{"formula": "lithium copper oxide Li6CuO4", "sg": "P42/nmc, No. 137", "xc": "r2SCAN shifted to the HSE06 gap", "direct absorption onset at α = 1 μm⁻¹ [eV]": 3.27, "theoretical absorption onset energy minus bandgap [eV]": 0.01, "direct absorption onset at α = 10 μm⁻¹ [eV]": 3.29, "coefficient of direct absorption for 589 nm light [per μm]": 0.00, "ideal solar cell efficiency for a 0.5 μm thick absorber with direct absorption only [%]": 2.4}
{"formula": "potassium lithium zinc fluoride K2LiZnF6", "sg": "Fm-3m, No. 225", "xc": "r²SCAN", "ε2 at 0.5 eV excluding the intraband (Drude) term": 1.4, "ε2 at 0.75 eV excluding the intraband (Drude) term": 1.2, "ε2 at 1 eV excluding the intraband (Drude) term": 6.4, "ε2 at 1.25 eV excluding the intraband (Drude) term": 2.7, "ε2 at 1.5 eV excluding the intraband (Drude) term": 0.60, "ε2 at 2 eV excluding the intraband (Drude) term": 0.05}